- MgIr6Ga6 (P6/mmm, No. 191), pressurized to 4 GPa: PBEsol density of states N(E) averaged over approximately E_F ± 0.4 eV 0.615 states/eV per atom
- ZnCo3C (Pm-3m, No. 221), ferromagnetic: PBEsol density of states N(E) averaged over approximately E_F ± 0.4 eV 0.918 states/eV per atom, DOS spin polarization near E_F -28.82 %, maximum local spin moment 0.377 μ_B
- GaB5N3P3 (P3m1, No. 156): r2SCAN+rVV10 density of states N(E) averaged over approximately E_F ± 0.4 eV 0.252 states/eV per atom
- W2SeO9 (P4/mmm, No. 123): PW91 (remark: doubtful) density of states N(E) averaged over approximately E_F ± 0.4 eV 0.311 states/eV per atom